[r²SCAN] YBiCu2O2S2 [P4mm, no. 99] (remark: without LO-TO splitting): highest zone-center phonon frequency = 499 cm⁻¹
[r²SCAN] MgPtO3 [R3c, no. 161] (remark: without LO-TO splitting): highest zone-center phonon frequency = 644 cm⁻¹